Simulation summary

The band of the symmetric C-H stretch of CH3 bonded to C (mixed with the symmetric C-H stretch of CH2 bonded to two C; one mode per cell) at the reacting site after the step O-H* + Si(nPr)Cl3 → O-Si(nPr)Cl2* + HCl on (101)-oriented alpha-cristobalite SiO2 with 4.9 Q3 Si-OH surface sites per nm² (cell area 1.6 nm²) was studied in GGA-PBEsol (remark: such values missed their lab check in r2SCAN+rVV10; the product may have lower forms), where its harmonic normal-mode frequency equals 2947 cm⁻¹.
Within transition-state theory on HSE06-D3(BJ)//r2SCAN+rVV10, the reaction [C5H7O2]* + Mo(MeCp)(CO)2(NO) → [C5H7O2]Mo(MeCp)(CO)(NO)* + CO (Mo(MeCp)(CO)2(NO) = dicarbonyl(methylcyclopentadienyl)(nitrosyl)molybdenum) at a full inhibitor layer of acetylacetone (enol) (bound by Hacac + NH2* → C5H7O2* + NH3; 3.4 per nm²) on amorphous Si3N4 with 4.3 NH2 and 4.3 NH per nm² (1.16 nm² cell, gas at 10 Pa) (remark: not checked against measurements; from a constrained structure, not a true saddle; its edge-sharing tetrahedra may be unusually reactive; one patch of a glass that a learned potential made; the slab has a lower form; with estimated vibrations) is found to have a lg(r_net / s⁻¹) per site, competing pathways excluded, T = 150 °C of -16.3, a lg(r_net / s⁻¹) per site, competing pathways excluded, T = 250 °C of -13.5 and a lg(r_net / s⁻¹) per site, competing pathways excluded, T = 350 °C of -11.6.
Within scalar-relativistic Hartree-Fock, an isolated pair of neutral Be and Si atoms (lowest electronic state found, relative to the separate atoms) (remark: not checked against measurements) is found to have a V(r = 0.05 Å) of 11515.6 eV, a V(r = 0.07 Å) of 7367.4 eV, a V(r = 0.1 Å) of 4398.4 eV, a V(r = 0.125 Å) of 3094.4 eV, a V(r = 0.15 Å) of 2283.4 eV and a V(r = 0.2 Å) of 1384.1 eV.
Within scalar-relativistic Hartree-Fock, a two-atom system of uncharged Ru and In in free space (lowest state found, impact parameter b = 0, vs. E_cm) (remark: not checked against measurements) is found to have a distance of closest approach at 1000 eV of 0.704 angstrom and a distance of closest approach at 3000 eV of 0.506 angstrom.
Within r²SCAN, an In atom (bonded to 5 O; to 4 O without the defect; 3.68 Å from the defect) at interstitial H (charge -1; as H on metal; nearest metals Ga at 1.8 Å, In at 1.9 Å, Ga at 2.7 Å, Zn at 3.0 Å and In at 3.1 Å) in amorphous InGaZnO4 (remark: not checked against measurements; a learned potential made the glass; usually not the lowest form at this charge; without the cell's charged background, about 0.2 eV higher per unit of positive charge; with the core hole its sign may differ) is found to have a ΔE_B(In 1s, initial state) with respect to the pristine-film In average of -0.24 eV and a defect-induced initial-state shift in the In 1s binding energy of the same atom of -0.10 eV.
splitting of SiHN(CH3)2* into co-products N(CH3)2* and SiH* on the (321) face of molybdenum was studied in r2SCAN+rVV10//rev-vdW-DF2 (remark: the same calculation in rev-vdW-DF2 missed its lab check; further bonds break past the saddle), where its activation barrier relative to the adsorbed reactant equals 0.36 eV.
Within RPBE on rescaled r2SCAN geometries, neutral V_W in W in Im-3m, cubic (remark: not checked against measurements) is found to have an E_form of 3.23 eV. In experiments on W (Im-3m), the vacancy formation energy is 4 eV (positron annihilation).
Within B2GP-PLYP-D3(BJ)//ωB97X-D3(BJ), the gas-phase dissociative ionization e⁻ + PHF → PH + F⁺ + 2 e⁻ (remark: not checked against measurements) is found to have a 0 K thermochemical threshold energy of 22.01 eV.